Computed values

r2SCAN gives tetragonal W$_3$Mo$_4$ (I4/mmm) an interband ε2 (0.5 eV) of 28, an interband ε2 (0.75 eV) of 24, an interband ε2 (1 eV) of 21, an interband ε2 (1.25 eV) of 18, an interband ε2 (1.5 eV) of 20 and an interband ε2 (2 eV) of 30. r2SCAN+rVV10 predicts that rhombohedral Rb$_3$Au$_3$Bi$_2$ (R-3m) has a distance to the next valence band of 0.14 eV. HSE06 gives monoclinic TcPoF$_6$ (C2/m) a calculated least direct gap of 2.00 eV. r2SCAN predicts that tetragonal MgFePt$_2$ (P4/mmm) has a volume of 15 Å³/atom. r2SCAN shifted to the HSE06 gap predicts that monoclinic sodium silicide (C2/c) has a refractive index at 589 nm (along b) of 3.79, a refractive index at 589 nm (at 55° from a) of 3.82 and a refractive index at 589 nm (at 27° from c) of 4.13. r2SCAN gives tetragonal Rh$_2$Pt$_3$Cu (P4/mmm) a reflectance (450 nm) of 71 %, a reflectance (550 nm) of 75 %, a reflectance (633 nm) of 77 % and a reflectance (650 nm) of 77 %. r2SCAN+rVV10 predicts that BaSrCdAsP (Cmc21) has a shear modulus of 27.9 GPa, a Young's modulus of 69.6 GPa, a Poisson ratio of 0.24, a density of 5.04 g/cm³, a hydrostatic bulk modulus of 44.2 GPa and a universal anisotropy index of 0.49. r2SCAN+rVV10 shifted to the HSE06 gap gives monoclinic Rb3SmCl6 (P21/c, No. 14) (remark: 4f levels left out) an onset of direct absorption at 1 per μm of 6.81 eV, a calculated onset above band gap of 0.09 eV, an onset of direct absorption at 10 per μm of 6.93 eV, a direct absorption at 589 nm of 0.00 per μm and an efficiency of an ideal solar cell 0.5 μm thick by direct absorption of 0.0 %. r2SCAN+U+rVV10 gives rhombohedral Mn$_2$IBrCl$_2$ (R3m) a volume of 27 Å³/atom. r2SCAN shifted to the HSE06 gap gives Cs2CrPu3O12 (R-3m) a calculated onset above band gap of 0.15 eV, an onset of direct absorption at 10 per μm of 2.32 eV, a direct absorption at 589 nm of 2.5 per μm and an efficiency of an ideal solar cell 0.5 μm thick by direct absorption of 20.5 %. HSE06 gives cubic chromium trifluoride (Fd-3m) a calculated band gap of 5.2 eV. r2SCAN predicts that rhombohedral LaPt$_4$ZnAl$_2$ (R-3m) has a plasma frequency of 4.91 eV, a rms Fermi velocity of 6.70 ×10⁵ m/s, a resistivity times mean free path of 14.9 ×10⁻¹⁶ Ω m², a lowest plasma frequency of 3.33 eV, a highest plasma frequency of 5.54 eV and a resistivity times mean free path along best axis of 12.0 ×10⁻¹⁶ Ω m². r2SCAN gives orthorhombic SrCaAg$_4$ (Imm2) a field gradient Vzz (Sr) of 0.44 ×10²¹ V/m², a field gradient's asymmetry (Sr) of 0.64, a quadrupole coupling size (Sr) of 3.22 MHz, a highest NQR line (Sr) of 0.518 MHz, a field gradient Vzz (Ca) of -0.18 ×10²¹ V/m² and a field gradient's asymmetry (Ca) of 0.14. Measurements on KSeCN (P21/c) find a density of 2.347 g/cm³. r2SCAN+rVV10 gives monoclinic potassium selenocyanate (P2$_1$/c) an energy above hull of 153 meV/atom, a cohesive energy of 4.45 eV/atom and a density of 2.57 g/cm³. r2SCAN gives hexagonal Ti$_5$Ta (P-62m) (remark: elastically unstable) an elastic constant (C11) of 135 GPa, an elastic constant (C12) of 165 GPa, an elastic constant (C13) of 84.5 GPa, an elastic constant (C33) of 221 GPa and an elastic constant (C44) of 34.9 GPa. r2SCAN gives Y3Rh2 (R-3) a states at the Fermi level of 0.60 per eV per atom. r2SCAN gives Gd5Ru2O12 (C2/m) a net magnetic moment of 0.0 μB/atom. r2SCAN+U gives BiCoIrO6 (P42nm) a sizes of spin moments (with spin-orbit coupling, Co) of 2.55 μB and a sizes of spin moments (with spin-orbit coupling, Ir) of 0.66 μB. r2SCAN predicts that Ba3Pt3Zn8 (Immm) has a mean Bader charge (Ba) of 1.26 e, a mean Bader charge (Pt) of -1.22 e and a mean Bader charge (Zn) of -0.02 e. HSE06 gives Y5GaS4 (I4/m) a calculated band gap of 0.0 eV. r2SCAN+U+rVV10 gives monoclinic Cu$_2$AsCl$_6$ (C2/c) a states at the Fermi level per eV per atom of its element (Cu 3d) of 0.92, a states at the Fermi level per eV per atom of its element (As 4s) of 0.004, a states at the Fermi level per eV per atom of its element (As 4p) of 0.024 and a states at the Fermi level per eV per atom of its element (Cl 3p) of 0.21. r2SCAN predicts that tetragonal SrMg$_2$PtSi (I4mm) has a width of hyperbolic range of 0.00 eV and a mean interband ε2 from 800 to 2500 nm of 16. r2SCAN predicts that cubic Na$_6$CdF$_8$ (Fm-3m) has a formation energy of -2.8 eV/atom. r2SCAN gives cubic TaNi$_4$Ag (F-43m) a formation energy of -0.1 eV/atom. r2SCAN gives Sc11Ni4Ga9 (Cmmm) a mean Bader charge (Sc) of 1.44 e, a mean Bader charge (Ni) of -1.36 e and a mean Bader charge (Ga) of -1.15 e. r2SCAN gives monoclinic La$_2$Pt$_4$B (P2$_1$/m) a resistivity times mean free path along worst axis of 71.1 ×10⁻¹⁶ Ω m². HSE06 gives Cs3Ce2YSe6 (C2/m) a calculated band gap of 2.8 eV. r2SCAN predicts that cubic La$_2$Y$_2$Rh$_3$ (I2$_1$3) has a wavelength (dip in reflectance) of 660 nm and a reflectance (dip in reflectance) of 50 %. r2SCAN predicts that orthorhombic Fe$_2$NiRh (Cmmm) has a net magnetic moment of 2.0 μB/atom. r2SCAN predicts that LaAsS3 (P21/m) has a gap slope with pressure of 11.0 meV/GPa, a calculated gap slope with log volume of -0.58 eV, a calculated least direct gap slope with log volume of -0.58 eV and a hydrostatic bulk modulus of 53.0 GPa. r2SCAN predicts that tetragonal TiNi$_4$Al$_3$ (P4/mmm) has a unscreened plasma energy of free electrons of 4.99 eV, a least unscreened plasma energy over polarisations of 4.81 eV, a lowest plasmon of 17.39 eV, a sunlight absorbed by an opaque piece of 46 %, a daylight through a 10 nm film of 24 % and a width of hyperbolic range of 0.00 eV. r2SCAN gives Y2Ag3SnSe6 (C2/m) a formation energy of -1.0 eV/atom.